DFT results

Crystal; Space group; Theory; Result
In₂Hf₄CO; P3̄m1; DFT-HSE06; density of states within about 0.2 eV of the Fermi level 0.397 states/eV per atom
gallium indium fluoride GaInF₄; C2/c; DFT-r2SCAN; hole mass (harmonic mean over directions) 0.958 m_e
Cs₆OTeS; P3m1; PBEsol+D3(BJ); volume 35.6 Å³ per atom
In-Au-Zn compound In₃Au₄Zn; P4/mmm; PET-MAD-S 1.6 (machine-learned potential); formation energy -0.11 eV per atom